DFT results

According to r²SCAN, NiTiP (P2_1/m) has a plasma frequency of 1.76 eV, a square root of the mean-square Fermi velocity of 1.39 ×10⁵ m/s, a resistivity–mean free path product (ρλ) of 24.5 ×10⁻¹⁶ Ω m², a minimum plasma energy ħω_p of 1.60 eV, a largest principal plasma frequency of 1.88 eV and a resistivity × MFP along the best axis of 21.9 ×10⁻¹⁶ Ω m².
According to r²SCAN, ZrIn2 (Cmmm) has a plasma frequency of 3.72 eV, a square root of the mean-square Fermi velocity of 5.83 ×10⁵ m/s, a resistivity–mean free path product (ρλ) of 21.9 ×10⁻¹⁶ Ω m², a minimum plasma energy ħω_p of 2.98 eV, a largest principal plasma frequency of 4.06 eV and a resistivity × MFP along the best axis of 18.0 ×10⁻¹⁶ Ω m².
At the r²SCAN level, NbCoCuGa (F-43m) shows an avg. Bader vol. (Nb) of 13.6 Å^3, an avg. Bader vol. (Co) of 13.7 Å^3, an avg. Bader vol. (Cu) of 12.4 Å^3 and an avg. Bader vol. (Ga) of 13.6 Å^3.
At the r²SCAN level, Ru5TaSc2Si2 (P4/mbm) shows an electronic density of states at the Fermi level N(E_F) of 0.42 per eV per atom.
At the r²SCAN+rVV10 level, C9H17NO4 (P21) shows a compression modulus of 14 GPa.
At the r²SCAN level, Al4IrCeSi2 (P4/mmm) shows a plasma frequency of 2.72 eV, a square root of the mean-square Fermi velocity of 4.17 ×10⁵ m/s, a resistivity–mean free path product (ρλ) of 31.7 ×10⁻¹⁶ Ω m², a minimum plasma energy ħω_p of 2.20 eV, a largest principal plasma frequency of 2.94 eV and a resistivity × MFP along the best axis of 27.5 ×10⁻¹⁶ Ω m².
According to r²SCAN+rVV10, SrZrAs2 (P63/mmc) has a nearest-neighbour Zr–As distance of 2.76 angstrom and a nearest-neighbour Sr–As distance of 3.08 angstrom.
At the r²SCAN level, PdLaSi3 (I4mm) shows a small-sphere absorption in water over the 400–700 nm range of 12 μm²/μm³ and a small-sphere absorption in water over the 700–1350 nm range of 4.9 μm²/μm³.
At the r²SCAN level, ZnMg14CaO16 (P4/mmm) shows a mean atomic volume of 9.7 Å³ per atom.
According to r²SCAN+U, PuPdLi4O6 (C2) has an energy above hull (E_hull) of 60 meV per atom and a crystallographic density D_x of 6.42 g/cm³.
At the r²SCAN level, GaWRu2 (Fm-3m) shows an avg. Bader vol. (Ru) of 15.9 Å^3, an avg. Bader vol. (W) of 13.9 Å^3 and an avg. Bader vol. (Ga) of 11.2 Å^3.
According to r²SCAN+U, cubic NiRbF3 (Pm-3m) has a slope of E_g versus pressure of 10.4 meV/GPa, a computed hydrostatic deformation potential of the gap (dE_g/dlnV) of -0.89 eV, a computed hydrostatic deformation potential of the lowest direct gap (dE/d ln V) of -1.33 eV, a d ln μ/d ln V of the magnetic moment μ of 0.05 and a bulk modulus of elasticity of 84.7 GPa.
At the r²SCAN+rVV10 shifted to the HSE06 gap level, CsTl(SH)2 (I4/m) shows a real part of the refractive index at 589 nm with the electric field perpendicular to c of 2.31 and a c-axis refractive index at 589 nm of 2.27.
According to r²SCAN, ZnFe14Ge (Cmmm) has a plasma frequency of 4.50 eV, a square root of the mean-square Fermi velocity of 4.52 ×10⁵ m/s, a resistivity–mean free path product (ρλ) of 13.4 ×10⁻¹⁶ Ω m², a minimum plasma energy ħω_p of 4.14 eV, a largest principal plasma frequency of 4.84 eV and a resistivity × MFP along the best axis of 10.6 ×10⁻¹⁶ Ω m².
At the r²SCAN level, Ti (P6_3/mmc) shows a magnetic moment per atom of 0.05 μ_B/atom.
According to r²SCAN+rVV10, Ni2NbTe2Se (P2_1/m) has a 3d orbital population per Ni atom (occupied states) of 8.9, a Ni 3d-band center vs. E_F (occupied states) of -1.86 eV, a 4d orbital population per Nb atom (occupied states) of 4.3, a Nb 4d-band center vs. E_F (occupied states) of -2.85 eV, a 5s orbital population per Te atom (occupied states) of 1.8 and a Te 5s-band center vs. E_F (occupied states) of -11.61 eV.